First-principles data

r2SCAN run on ZnSmAsO (P4/nmm) finished: conduction-band density-of-states effective mass = 0.33 m₀, CB effective density of states at 300 K = 4.8e+18 cm^-3, splitting between the lowest and second-lowest conduction bands = 0.16 eV, mh = 0.42 m₀, hole DOS effective mass = 2.2 m₀, VB effective density of states at 300 K = 8.1e+19 cm^-3
r2SCAN+U run on NiLi5Si2O8 (C2) finished: conduction-band density-of-states effective mass = 13 m₀, CB effective density of states at 300 K = 1.2e+21 cm^-3, energy separation to the next conduction band of the same spin = 0.02 eV, exchange splitting between the conduction band minima of the two spin channels = 3.95 eV, mh = 7.8 m₀, hole DOS effective mass = 9.3 m₀
r2SCAN+U run on CrZn2F6 (P21/c) finished: conduction-band density-of-states effective mass = 0.39 m₀, CB effective density of states at 300 K = 6.2e+18 cm^-3, energy separation to the next conduction band of the same spin = 1.06 eV, exchange splitting between the conduction band minima of the two spin channels = 0.07 eV, mh = 28 m₀, hole DOS effective mass = 15 m₀
r2SCAN+rVV10 run on BaMnSe2 (P21/c) finished: conduction-band density-of-states effective mass = 1.8 m₀, CB effective density of states at 300 K = 6.3e+19 cm^-3, energy separation to the next conduction band of the same spin = 0.16 eV, mh = 1.1 m₀, hole DOS effective mass = 2.9 m₀, VB effective density of states at 300 K = 1.2e+20 cm^-3
r2SCAN+rVV10 run on PbN2H6Cl2 (C2/m) finished: conduction-band density-of-states effective mass = 1.2 m₀, CB effective density of states at 300 K = 3.2e+19 cm^-3, splitting between the lowest and second-lowest conduction bands = 1.19 eV, mh = 2.0 m₀, hole DOS effective mass = 3.8 m₀, VB effective density of states at 300 K = 1.9e+20 cm^-3
r2SCAN+rVV10 run on ZnSb2 (P43212) finished: conduction-band density-of-states effective mass = 1.6 m₀, CB effective density of states at 300 K = 4.9e+19 cm^-3, splitting between the lowest and second-lowest conduction bands = 0.00 eV, mh = 0.64 m₀, hole DOS effective mass = 1.4 m₀, VB effective density of states at 300 K = 4.3e+19 cm^-3
r2SCAN+U run on Mn2Si2O7 (C2/m) finished: conduction-band density-of-states effective mass = 1.9 m₀, CB effective density of states at 300 K = 6.6e+19 cm^-3, energy separation to the next conduction band of the same spin = 2.45 eV, mh = 4.5 m₀, hole DOS effective mass = 6.6 m₀, VB effective density of states at 300 K = 4.2e+20 cm^-3
r2SCAN run on Cu3LaSe3 (P-31m) finished: conduction-band density-of-states effective mass = 2.1 m₀, CB effective density of states at 300 K = 7.6e+19 cm^-3, splitting between the lowest and second-lowest conduction bands = 0.16 eV, mh = 0.65 m₀, hole DOS effective mass = 1.2 m₀, VB effective density of states at 300 K = 3.4e+19 cm^-3
r2SCAN run on Mg3SeO6 (R-3) finished: conduction-band density-of-states effective mass = 0.56 m₀, CB effective density of states at 300 K = 1e+19 cm^-3, splitting between the lowest and second-lowest conduction bands = 0.96 eV, mh = 6.4 m₀, hole DOS effective mass = 13 m₀, VB effective density of states at 300 K = 1.2e+21 cm^-3
r2SCAN+U run on CrIn2MnO6 (P1) finished: conduction-band density-of-states effective mass = 3.9 m₀, CB effective density of states at 300 K = 1.9e+20 cm^-3, energy separation to the next conduction band of the same spin = 0.94 eV, mh = 3.4 m₀, hole DOS effective mass = 4.3 m₀, VB effective density of states at 300 K = 2.2e+20 cm^-3
r2SCAN+U run on CoBa2B6O12 (R-3) finished: conduction-band density-of-states effective mass = 21 m₀, CB effective density of states at 300 K = 2.4e+21 cm^-3, energy separation to the next conduction band of the same spin = 0.84 eV, exchange splitting between the conduction band minima of the two spin channels = 0.99 eV, mh = 13 m₀, hole DOS effective mass = 6.6 m₀
r2SCAN+U run on SrFeCmHfO6 (F-43m) finished: conduction-band density-of-states effective mass = 45 m₀, CB effective density of states at 300 K = 7.7e+21 cm^-3, energy separation to the next conduction band of the same spin = 0.00 eV, mh = 1.6 m₀, hole DOS effective mass = 4.6 m₀, VB effective density of states at 300 K = 2.5e+20 cm^-3
r2SCAN+U+rVV10 run on V2TlCs3Cl9 (C2/m) finished: conduction-band density-of-states effective mass = 13 m₀, CB effective density of states at 300 K = 1.1e+21 cm^-3, energy separation to the next conduction band of the same spin = 1.91 eV, hole DOS effective mass = 12 m₀, VB effective density of states at 300 K = 1.1e+21 cm^-3, ΔE to next VB (same spin) = 0.46 eV
r2SCAN+rVV10 run on InPb2KCl6 (R3) finished: conduction-band density-of-states effective mass = 6.9 m₀, CB effective density of states at 300 K = 4.6e+20 cm^-3, splitting between the lowest and second-lowest conduction bands = 0.37 eV, mh = 2.6 m₀, hole DOS effective mass = 2.5 m₀, VB effective density of states at 300 K = 1e+20 cm^-3
r2SCAN+rVV10 run on AgK5Br6 (C2/m) finished: conduction-band density-of-states effective mass = 0.41 m₀, CB effective density of states at 300 K = 6.5e+18 cm^-3, splitting between the lowest and second-lowest conduction bands = 2.30 eV, mh = 12 m₀, hole DOS effective mass = 12 m₀, VB effective density of states at 300 K = 1e+21 cm^-3
r2SCAN+rVV10 run on C13H13N3O2 (P21) finished: conduction-band density-of-states effective mass = 4.3 m₀, CB effective density of states at 300 K = 2.2e+20 cm^-3, splitting between the lowest and second-lowest conduction bands = 0.09 eV, mh = 3.6 m₀, hole DOS effective mass = 3.8 m₀, VB effective density of states at 300 K = 1.8e+20 cm^-3
r2SCAN+rVV10 run on CeBaBr6 (Cc) finished: conduction-band density-of-states effective mass = 39 m₀, CB effective density of states at 300 K = 6.1e+21 cm^-3, splitting between the lowest and second-lowest conduction bands = 0.00 eV, mh = 6.9 m₀, hole DOS effective mass = 7.2 m₀, VB effective density of states at 300 K = 4.9e+20 cm^-3
r2SCAN+rVV10 run on Ho3CeRb3Se8 (R-3m) finished: conduction-band density-of-states effective mass = 29 m₀, CB effective density of states at 300 K = 3.9e+21 cm^-3, splitting between the lowest and second-lowest conduction bands = 0.18 eV, mh = 1.1 m₀, hole DOS effective mass = 2.3 m₀, VB effective density of states at 300 K = 8.8e+19 cm^-3
r2SCAN run on Sr3N2 (Ia-3) finished: conduction-band density-of-states effective mass = 0.26 m₀, CB effective density of states at 300 K = 3.4e+18 cm^-3, splitting between the lowest and second-lowest conduction bands = 1.56 eV, mh = 4.2 m₀, hole DOS effective mass = 8.3 m₀, VB effective density of states at 300 K = 6e+20 cm^-3
r2SCAN+U run on LiWMoO3(PO4)2 (Cm) finished: conduction-band density-of-states effective mass = 6.5 m₀, CB effective density of states at 300 K = 4.2e+20 cm^-3, energy separation to the next conduction band of the same spin = 0.06 eV, mh = 3.3 m₀, hole DOS effective mass = 4.7 m₀, VB effective density of states at 300 K = 2.6e+20 cm^-3
r2SCAN+U+rVV10 run on MnNaRbCl4 (P21/m) finished: conduction-band density-of-states effective mass = 0.52 m₀, CB effective density of states at 300 K = 9.4e+18 cm^-3, energy separation to the next conduction band of the same spin = 0.27 eV, mh = 2.3 m₀, hole DOS effective mass = 7.7 m₀, VB effective density of states at 300 K = 5.3e+20 cm^-3
r2SCAN run on V2Sr3O8 (R-3m) finished: conduction-band density-of-states effective mass = 5.1 m₀, CB effective density of states at 300 K = 2.9e+20 cm^-3, splitting between the lowest and second-lowest conduction bands = 0.23 eV, mh = 2.9 m₀, hole DOS effective mass = 8.8 m₀, VB effective density of states at 300 K = 6.6e+20 cm^-3
r2SCAN+rVV10 run on IrH2F6 (P21/c) finished: conduction-band density-of-states effective mass = 33 m₀, CB effective density of states at 300 K = 4.8e+21 cm^-3, energy separation to the next conduction band of the same spin = 1.61 eV, hole DOS effective mass = 32 m₀, VB effective density of states at 300 K = 4.5e+21 cm^-3, ΔE to next VB (same spin) = 0.25 eV
r2SCAN+rVV10 run on C12H12AgN3O3S (P-1) finished: conduction-band density-of-states effective mass = 9.2 m₀, CB effective density of states at 300 K = 7e+20 cm^-3, splitting between the lowest and second-lowest conduction bands = 0.01 eV, hole DOS effective mass = 16 m₀, VB effective density of states at 300 K = 1.6e+21 cm^-3, energy offset between the first and second valence bands = 0.00 eV